{"compound": "Co4 Ge1 Mn4 Sn3 Ti4", "space_group": "No. 215", "method": "SOGGA", "formation energy referenced to the F-43m phases of TiMnCoGe and TiMnCoSn [meV per atom]": 11.96}
{"compound": "Al3 Ga2 Zr1", "space_group": "No. 15", "system": "(001) facet, 11.7 Å film", "method": "HSE12s", "electronic DOS in a window of about ±0.2 eV centered on the Fermi energy [states/eV per atom]": 0.279}